DFT results

Ba4Ce2BiNbO12(0001) surface (space group R-3) by r2SCAN -> surface energy γ 0.51 J m⁻²
Zr2IrAl3(12-32) surface (space group R-3m) by r2SCAN -> vacuum work function 3.88 eV
TeS (space group P3_121) by HSE06 -> calculated smallest direct gap 1.46 eV, calculated E_gap with SO coupling 1.19 eV
Pd3In2P(0 1 0) surface (space group Cmcm) by RPBE -> adsorption energy of intact H2O (RPBE) -0.24 eV
CuAl3 (space group P4/mmm) by r2SCAN -> density 4.11 g/cm³, ΔE vs. competing phases 64 meV per atom, E_coh 3.76 eV per atom, density of states at the Fermi energy 0.29 per eV per atom
K7AsTeS (space group P63mc) by r2SCAN+rVV10 -> cell volume per atom 38.1 Å³ per atom
Pb3MgSe4 (space group R-3m) by r2SCAN+rVV10 -> magnetic moment 0.00 μ_B/atom
Ti3Si2 (space group P6322) by r2SCAN (remark: the magnetic order is undecided) -> magnetic moment 0.01 μ_B/atom
L21 Co2MnSi(3 3 1) surface by r2SCAN -> vacuum work function 4.34 eV
Nb3Te2Br4 (space group C2/m) by r2SCAN+D4 -> cell volume per atom 26.5 Å³ per atom
Sr7Cu16MnO24 (space group P1) by r2SCAN+U (remark: the magnetic order is undecided) -> maximum local magnetic moment 4.28 μB, Js 0.09 T, FM stabilisation energy against the most favourable competing order -152.8 meV per magnetic atom
InV3O9 (space group C2/c) by HSE06 -> calculated band gap 4.20 eV
BiAl(BO3)2 (space group R-3) by HSE06 -> calculated smallest direct gap 5.80 eV, calculated E_gap with SO coupling 4.46 eV
Mo6C5 (space group P6_3/mmc) by r2SCAN -> cell volume per atom 10.9 Å³ per atom
Ni3Al2Si3(0 1 0) surface (space group Pmmn), spin polarization neglected by r2SCAN -> vacuum work function 4.89 eV
Sr6HfZr2Ge2SiO18(10-10) surface (space group P-3) by r2SCAN -> surface energy γ 1.47 J m⁻²
Ga21Si2As21 (space group P1) by r2SCANh -> magnetic moment 0.00 μ_B/atom
ordered GeTe0.25Se0.75(10-14) surface (space group R3m) by r2SCAN+rVV10 -> surface energy γ 0.33 J m⁻²
ordered HfCoSb0.5As0.5 (space group I-42d) by r2SCAN -> density 10.83 g/cm³, ΔE vs. competing phases 28 meV per atom, E_coh 5.33 eV per atom
NaTa3N4 (space group Pnnm), spin polarization neglected by r2SCAN -> cell volume per atom 10.6 Å³ per atom
Hf4SiN2 (space group Cmcm) by r2SCAN -> cell volume per atom 14.7 Å³ per atom
Ni2TiSi2O8 (space group C2/m) by r2SCAN+U -> density 4.53 g/cm³, ΔE vs. competing phases 121 meV per atom
K3Pd8Hg (space group R3m), (01-12) surface by r2SCAN+rVV10 -> surface energy γ 1.09 J m⁻²
EuB2O4 (space group Pccn) by HSE06 -> calculated smallest direct gap 3.22 eV, calculated E_gap with SO coupling 3.03 eV